DFT results

With PBEsol, we obtain for B1 calcium selenide a max. Γ phonon freq. (computed cell) of 199.0 cm-1.
Calculations on Al4GaSb5 [Cm] with PET-OMat-S+D3(BJ) (machine-learned potential) yield a wavenumber of the lowest-lying optical phonon at the Brillouin zone centre (negative if imaginary) of 51.58 cm-1.